DFT results

r2SCAN predicts that Ni₂₅Si₉ (P3̄, #147) has an E_f of -0.4 eV atom⁻¹.
r2SCAN+rVV10 predicts that a neutral cadmium vacancy defect in ordered CdSe₀.₇₅S₀.₂₅ (Pmn2₁, #31) has a total magnetic moment change ΔM upon vacancy formation of 0.00 μ_B.
r2SCAN gives LiBiSiO4 (Pna21) an electronic part of the relative permittivity at the r²SCAN level of 3.79.
r2SCAN gives lithium in an interstitial position in ordered In₀.₅Ga₀.₅O (R3̄m, #166) a partial atomic volume of a single added Li atom of 12.6 Å^3 and a total magnetic moment of the cell with one extra Li atom relative to the pristine cell of 0.00 μ_B.
the study of adsorption in HSE06 (starting from r2SCAN's structures) predicts that Ti₄K₂O₉(001) (C2/m, #12) has a ΔE_ads(OH) at the HSE06 level of 2.04 eV.
HSE06 gives HgCaO₂ (R3̄m, #166) a volume per atom of 17 Å^3/atom.
r2SCAN predicts that W₃Ta₅(001) (P4/mmm, #123) (remark: on the second side of (001), next to Ta) has an E_a(CH₄(g) dissociative adsorption, r2SCAN) of 0.622 eV, a dissociative chemisorption energy of CH₄ with fragments on neighbouring sites at the r²SCAN level of -0.91 eV and a r2SCAN TS energy for CH₄ dissociation relative to the gas-phase molecule and clean surface of 0.62 eV.
HSE06 gives PaIn₁₂Sb₃O₂₈ (C2/m, #12) a volume per atom of 12 Å^3/atom.
HSE06 predicts that BiAg₃Cl₆ (R3̄, #148) has a theoretical band gap of 3.5 eV.
r2SCAN+rVV10 predicts that Mn5Ge (Cmmm) has a volume per atom of 14 Å^3/atom.
r2SCAN gives Ca₇Ba₆ (C2/m, #12) (remark: the magnetic order is undecided) a largest site-resolved magnetic moment of 0.02 μ_B, a saturation magnetisation μ_0M_s of 0.01 T and an absolute value of the spin polarization at E_F of 4 %.
HSE06+D3 predicts that BiTeBr (P3m1, #156) has a theoretical band gap of 1.6 eV. In the lab, BiTeBr (P3m1) shows a band gap of 0.47 eV (295 K, indirect, absorption edge).
r2SCAN+rVV10 gives Sr4Bi2Te (I-42d) a theoretical band gap of 1.5 eV.
r2SCAN gives Ni₃Np₂Si (P6₃/mmc, #194) a largest site-resolved magnetic moment of 3.27 μ_B, a saturation magnetisation μ_0M_s of 0.00 T, an absolute value of the spin polarization at E_F of 0.00 % and a magnetic energy difference ΔE = E_other − E_FM (lowest-energy other order) of -49 meV per magnetic atom.
r2SCAN predicts that Ni₆HfSi₄(101̄1) (P6̄m2, #187) (spin polarisation off) has a surface energy per unit area of 2.1 J/m².
r2SCAN gives Ru₂Cd₂O₇ (Fd3̄m, #227) a calculated density of 6.88 g cm⁻³, a decomposition energy ΔE_d (compound minus competing phases) of -99 meV per atom and a cohesive energy (E_coh) of 4.36 eV atom⁻¹.